Computed values

Task: estimate the PBEsol on r2SCAN geometries result for Zr diffusion via vacancies in MoSi2 [I4/mmm] (at a Mo lattice site with a paired Mo vacancy, rich limits bounded by the pure elements or by spontaneously forming vacancies, no competing compounds included) (remark: the same calculation in r2SCAN missed its lab check; may not be converged with the cell's size; an upper bound; diffusion in real samples may be far faster).
Answer: diffusion activation energy at the equilibrium vacancy concentration under Mo-rich conditions 9.73 eV and diffusion activation energy at the equilibrium vacancy concentration under Si-rich conditions 7.93 eV